Computed values

HSE predicts that stannite Cu2CdGeSe4 has a calculated HOMO-LUMO energy gap ΔEHL of 0.900 eV.